PBEsol ΔSCF on r2SCAN+rVV10 geometries gives a surface O atom (bonded to 3 Hf; 3.2 Å below the adsorbate-free surface's top heavy atom) beside intact adsorbed AlMe2(OiPr) on HfO2(-111) (monoclinic, fluorinated, F coverage 18.3 nm⁻²) (adsorbed at an areal density of 0.76/nm²) (remark: its lab check passed, but had no case like this; the surface is metastable, as it has a lower form; a bond of the surface opens) a core-level O 1s binding energy (from the vacuum level of the adsorbate-free surface, calibrated to one measured line) of 537.61 eV and a core-level O 1s binding-energy shift (relative to the substrate's own line) of -0.22 eV.
PBEsol ΔSCF on r2SCAN+rVV10 geometries gives an O atom (bonded to C, and to Ti of the surface) of intact adsorbed acetic acid on bare anatase-phase TiO2 (101) substrate (adsorbed at an areal density of 0.86/nm²) a core-level O 1s binding energy (from the vacuum level of the adsorbate-free surface, calibrated to one measured line) of 537.91 eV and a core-level O 1s binding-energy shift (relative to the substrate's own line) of 2.24 eV.